Mg2Be2TeSe3 [R3m, no. 160] by DFT (PBEsol) => direction-averaged hole mass mh (harmonic mean) 0.415 m0, isotropic shear modulus μ (Hill approximation) 22.46 GPa, aggregate Young's modulus Y (VRH) 59.07 GPa, stiffness matrix element C11 83.18 GPa, stiffness matrix element C12 33.66 GPa
SrSc2ZrO6 [R32] by DFT (LDA) => direction-averaged hole mass mh (harmonic mean) 0.842 m0
3R delafossite CuYO2 by DFT (r2SCAN) (remark: doubtful) => direction-averaged hole mass mh (harmonic mean) 3.050 m0
CdInAlSe4, sheet by PBE+D3(BJ) => direction-averaged hole mass mh (harmonic mean) 0.593 m0
2H β-GaSe, biaxially strained by -1.2% in the (0001) plane by PBE+D3(BJ) => direction-averaged hole mass mh (harmonic mean) 0.251 m0, strain-induced change in total energy 2.820 meV/atom, avg. in-plane stress (+ = tension) -1.409 GPa; vs measured: unstrained GaSe (hexagonal, P63/mmc): hole mass = 0.2 m_e (along c)
moissanite-6H (SiC), biaxially strained by +1.5% in the (0001) plane by GLLB-SC => direction-averaged hole mass mh (harmonic mean) 0.613 m0; vs measured: SiC (6H, P63mc): hole mass = 1 m_e (p-type, Hall measurements)
SnSi3C4 [P-43m], -1.6% uniaxial strain along [111] by DFT (LDA) => direction-averaged hole mass mh (harmonic mean) 0.641 m0, strain-induced change in total energy 4.090 meV/atom, uniaxial stress (tension positive) -7.302 GPa
YSc3InN5 [R3m, no. 160] by DFT (r2SCAN) => direction-averaged hole mass mh (harmonic mean) 0.418 m0